CsNaAsH (P3m1) was studied in HSE06, where its theoretical smallest valence-to-conduction band gap at the same k-point equals 1.777 eV.